DFT results

r2SCAN meta-GGA gives Th solute at the Σ7(321)[-111] STGB of fcc Ir (substituting for Ir 1.4 Å from the boundary plane, one solute atom per 0.83 nm²) (remark: this method missed its lab check) a solute segregation energy, referenced to a substitutional site in bulk Ir (negative values favour segregation) of -1.98 eV.